DFT results

strontium cadmium phosphide (SrCd2P2) (#164) / GGA-PBE / volume: 25 Å3/atom